Calculated properties

the gas-phase ion-pair formation e⁻ + GeMe2F → GeMe2⁺ + F⁻ + e⁻ was studied in B2GP-PLYP-D3(BJ)//ωB97X-D3(BJ) (remark: not checked against measurements), where its thermochemical onset at 0 K equals 8.83 eV.